Calculated properties

| Crystal | Symmetry | System | Method | Remark | Result |
|---|---|---|---|---|---|
| K4Sm3BiS8 | R-3m | - | HSE06 hybrid DFT | 4f levels left out | calculated band gap with spin-orbit coupling 3.04 eV |
| intermetallic Sr$_{2}$Ca | P-3m1, #164 | - | r2SCAN meta-GGA | - | mean Bader basin volume (Ca) 63.0 Å³ |
| hexagonal MnNiGe | P6$_{3}$/mmc, #194 | - | r²SCAN + SOC | - | magnetic anisotropy constant 0.71 MJ/m³; magnetic anisotropy energy 0.17 meV per magnetic atom |
| intermetallic BaPd$_{2}$Au | R-3m, #166 | 197Au Mössbauer parameters | r2SCAN meta-GGA | - | quadrupole splitting (Au) 3.59 mm/s; field gradient Vzz (Au) 33.8 ×10²¹ V/m²; field gradient's asymmetry (Au) 0.00 |
| lanthanum platinum zinc germanide La$_{3}$Pt$_{2}$Zn$_{2}$Ge$_{4}$ | Immm, #71 | - | r2SCAN meta-GGA | - | field gradient Vzz (Pt) 39.1 ×10²¹ V/m²; field gradient's asymmetry (Pt) 0.20 |
| tetragonal ZnSnAs$_{2}$(101) grown on orthorhombic Zn$_{2}$SnO$_{4}$(001) [spinel (100)] | - | - | r²SCAN+rVV10 | - | work of separation 0.87 J/m²; interface dipole 1.27 eV |
| K3Na2IrO6 | C2/m | - | r2SCAN meta-GGA | - | states at Fermi level with spin-orbit coupling 0.27 per eV per atom |
| intermetallic Ni$_{2}$AuAl | Pmmn, #59 | - | r2SCAN meta-GGA | - | quadrupole coupling size (Au) 74.8 MHz; highest NQR line (Au) 39.0 MHz |